DFT results

Compound, System, Functional, Remark, min. Al-Al bond distance [Å], Largest bonded Al–Al distance [Å], Al–C(ads) bond length [Å]
bare Al(111) surface, "surface Al atom (bonded to 9 Al, and to C of the adsorbate; 0.1 Å above the adsorbate-free surface's top heavy atom) beside the adsorbed product of the step Mo(CO)6 → Mo(CO)5* + CO*, coverage 0.91 per nm²", r2SCAN+rVV10, the product may have lower forms, 2.81, 2.90, 2.02